Simulation summary

| Compound | Functional | Result |
|---|---|---|
| Ge-doped GaAs (1.3×10¹⁴ cm⁻³) under +0.315% strain | effective-mass theory with HSE06 parameters and dopant level | binding energy 29.0 meV; rms radius 3.42 nm |
| +0.3%-strained GaAs with silicon doping of 1×10¹³ cm⁻³ | VASP (r2SCAN) | binding energy 25.6 meV; rms radius 3.83 nm; freeze-out temperature 33.3 K |
| Cd-doped InP (1.2×10¹⁵ cm⁻³) under +0.4% strain | VASP (r2SCAN) | binding energy 44.6 meV; rms radius 2.35 nm; freeze-out temperature 82.0 K |
| GaP with 5×10¹⁶ cm⁻³ Mg at +0.28% strain | effective-mass theory with HSE06 parameters and dopant level | binding energy 47.0 meV; rms radius 2.45 nm |
| +0.6%-strained InP with carbon doping of 4×10¹³ cm⁻³ | VASP (r2SCAN) | binding energy 37.1 meV; rms radius 2.70 nm |
| Si with 3.5×10¹⁴ cm⁻³ P | effective-mass theory with HSE06 parameters and dopant level | binding energy 36.1 meV; rms radius 3.14 nm |
| Si at +0.6% strain with dopant density N_B = 1 × 10¹⁶ cm⁻³ | VASP (PBEsol) | binding energy 32.9 meV; rms radius 3.15 nm; freeze-out temperature 94.0 K |
| Si with 1×10¹⁶ cm⁻³ Ga | VASP (PBEsol) | binding energy 47.8 meV; rms radius 2.51 nm |